{"compound": "tetragonal Na3PS4", "space_group": "P-421c", "method": "diffusion Monte Carlo on cohesion (with LDA's fixed nodes, against r²SCAN+rVV10)", "cohesive energy correction ΔE_coh from diffusion quantum Monte Carlo [eV/atom]": -0.14}
{"compound": "fluorite-type strontium chloride", "method": "diffusion Monte Carlo on cohesion (with LDA's fixed nodes, against r²SCAN+rVV10)", "cohesive energy correction ΔE_coh from diffusion quantum Monte Carlo [eV/atom]": -0.11}